DFT results

In2GaAlO6 [Cm] | GGA-PBEsol | volume 11.2 Å³ per atom